Simulation summary

Formula & Space group & Case & Method & Remark & Formation energy [eV] \\
\hline
NbNi5 & F-43m, no. 216 & neutral V_Nb, 24-atom cell, Nb-rich & HSE & doubtful: it includes the strain energy of another functional's geometry & 5.2 \\
Ba3CaRu2O9 & P63/mmc & neutral Ca interstitial, 30-atom cell, from the pure elements & GGA-PBEsol & not the ground state & -0.6 \\